Benchmark for Ca2Hg (Pnma)

Formation energy: calculated: r²SCAN+rVV10 -0.448 eV/atom; r²SCAN -0.449 eV/atom | lab: -120 kJ/mol, or -0.415 eV/atom (formation enthalpy, 298 K, Knudsen effusion mass spectrometry)